{"compound": "methylated amorphous SiO2 as a model for SiOCH, with 2.8 Si–CH3 nm⁻² and 1.4 OH nm⁻²", "system": "reaction Hthd → thd* + H* (by O-H scission, opening one of the surface's Si-O bonds; Hthd = 2,2,6,6-tetramethyl-3,5-heptanedione (enol)), 1.45 nm² periodic slab model", "method": "r²SCAN+rVV10", "remark": "this method missed its lab check on barriers; one patch of a glass that a learned potential made; the slab may have a lower form", "activation energy from the adsorbed state [eV]": 1.65, "TS energy relative to separated reactants [eV]": 0.57}
{"compound": "Si(111) capped by a monolayer of H, one on each topmost Si", "system": "etch step (*Si)Si(OH)3 + HF(g) → *SiH + SiF(OH)3(g) (HF breaking the last Si-Si back bond; once the site has reacted with 2 H2O), in-plane supercell area: 1.15 nm2", "method": "HSE06-D3(BJ)//r²SCAN+rVV10", "remark": "r2SCAN+rVV10 missed its lab check on barriers", "activation barrier relative to the adsorbed state [eV]": 1.83, "TS energy relative to separated reactants [eV]": 1.32, "reverse reaction barrier with the products still adsorbed [eV]": 3.39}